Calculated properties

| Crystal | Space group | Case | Theory | Remark | Substitution energy [eV] |
|---|---|---|---|---|---|
| LuBiO4 | C2/c | N substituting for O (3-fold site), 1 in 16 | BEEF-vdW | doubtful: it includes the strain energy of another functional's geometry | 4.67 |
| Ca3AlO | No. 221 | tantalum substituting for calcium, 1 out of 24 | r2SCAN+SOC | doubtful | 2.44 |
| Ba2AgZn3Sb4 | C222 | Pb substituting for Sb (site 1 of 3), 1 in 12 | DFT-HSE06 | - | 0.34 |
| MgLi3 | No. 221 | lead substituting for lithium, 1 out of 24 | DFT-PBEsol | doubtful | -1.11 |
| NbCo2 | No. 227 | ruthenium substituting for niobium, 1 out of 8 | DFT-r2SCAN | doubtful: the cells may be in different spin or electronic states, so their differences needn't come from the stated change | -2.35 |
| Ba6Pt2PdAu | No. 146 | copper substituting for platinum (site 1 of 2), 1 out of 6 | WC | doubtful: it includes the strain energy of another functional's geometry | 1.93 |
| η-Ti3N2 | - | carbon substituting for nitrogen, 1 out of 14 | MACE-MPA-0 (machine-learned potential) | - | 1.82 |
| Au6Ag | P4/mmm | Ni substituting for Ag, 1 in 4 | DFT (LDA) | doubtful: it includes the strain energy of another functional's geometry | 0.43 |
| Sr2MgIn3Al4 | No. 115 | cadmium substituting for aluminum (site 1 of 3), 1 out of 16 | PET-OMat-S (machine-learned potential) | - | -0.16 |
| BaNi2Ge | No. 194 | silicon substituting for germanium, 1 out of 8 | DFT-r2SCAN | - | -0.26 |
| La2PtAs2 | No. 194 | phosphorus substituting for arsenic (6-fold site), 1 out of 12 | PET-OMAD-S (machine-learned potential) | - | -0.09 |
| V2CdBr6 | - | titanium substituting for vanadium in a sheet, 1 out of 10 | DFT-PBEsol | - | -0.60 |
| L12 NbRu3 | - | silicon substituting for ruthenium, 1 out of 24 | DFT-r2SCAN | doubtful | -1.30 |
| W3Ru | No. 223 | zirconium substituting for tungsten, 1 out of 24 | DFT-PBEsol | - | -0.21 |
| HfZr3Sb2P2 | No. 156 | bromine substituting for phosphorus (next to 3 Hf and 3 Zr), 1 out of 8 | DFT (LDA) | doubtful: it includes the strain energy of another functional's geometry | 2.24 |
| CaCu2O3 | Pmmn | Bi substituting for Ca, 1 in 8 | r2SCAN+SOC | doubtful: it includes the strain energy of another functional's geometry | 5.05 |
| Mg2InBi | No. 123 | arsenic substituting for bismuth, 1 out of 8 | DFT-PBEsol | - | -0.17 |
| Si4C | No. 5 | arsenic substituting for silicon (site 4 of 5), 1 out of 32 | PET-OMAD-S+D3(BJ) (machine-learned potential) | - | 1.38 |
| TaNb2VN4 | P-6m2 | Ti substituting for V, 1 in 4 | PET-OMat-S (machine-learned potential) | - | -1.14 |
| Co2PdSi2 | No. 127 | bismuth substituting for silicon, 1 out of 12 | DFT-PBEsol | - | 3.83 |
| Pb7F12Br2 | No. 174 | bismuth substituting for lead (4-fold site), 1 out of 14 | r2SCAN+rVV10 | doubtful: the cell's symmetry or starting geometry may have kept it from a lower structure | 2.25 |
| La8Rh5Co | No. 82 | palladium substituting for rhodium (site 1 of 2), 1 out of 10 | DFT-PBEsol | - | -0.24 |
| α-BaZrP2O8 | No. 12 | chlorine substituting for oxygen (site 2 of 3), 1 out of 32 | MS-PBEl | doubtful: it includes the strain energy of another functional's geometry | 4.46 |
| SrCaSn2O6 | No. 31 | chlorine substituting for oxygen (site 4 of 4), 1 out of 24 | vdW-DF2 | doubtful: it includes the strain energy of another functional's geometry | 3.09 |
| Sc3Pd4Ag | R-3m | Ni substituting for Pd (next to 3 Ag, 6 Pd and 5 Sc), 1 in 16 | WC | doubtful: it includes the strain energy of another functional's geometry | 0.89 |
| Sr2MgRh4As3 | C222 | Ru substituting for Rh (site 2 of 3), 1 in 12 | DFT-r2SCAN | - | 0.37 |
| alpha-diniobium carbide | No. 62 | lead substituting for niobium (site 2 of 2), 1 out of 16 | DFT-r2SCAN | - | 4.24 |
| Ba2Au2Al6Si3 | No. 107 | mercury substituting for aluminum (next to 1 Al and 4 Au), 1 out of 12 | r2SCAN+SOC | doubtful: it includes the strain energy of another functional's geometry | 0.84 |
| TiAu2 | I4/mmm | Pd substituting for Au, 1 in 18 | PET-OMat-S (machine-learned potential) | - | -0.50 |
| Ga2SnBi2 | I4/mmm | In substituting for Sn, 1 in 5 | DFT-HSE06 | - | -0.12 |
| Ruddlesden–Popper Sr3Ti2O7 | - | iridium substituting for strontium (9-fold site), 1 out of 12 | BLYP | doubtful: it includes the strain energy of another functional's geometry | 8.28 |
| Zn3Mo2O9 | No. 11 | hafnium substituting for molybdenum (site 2 of 2), 1 out of 4 | DFT-PBEsol | doubtful: the cell isn't fully relaxed | 1.32 |